DFT results

| Crystal | Symmetry | System | Functional | IP [eV] |
|---|---|---|---|---|
| B$_3$P$_2$As | P3m1 | (11$\bar{2}$0) surface, 6.5 Å film | WC | 5.46 |